Calculated properties

compound  method  field required for an electron-initiated impact ionization coefficient of 10⁴/cm [MV/cm]
40 µm of 3C-GaN, doped to 2e15 cm⁻³  PBE bands corrected to HSE06 with PBE electron-phonon scattering, in an energy-diffusion equation  3.01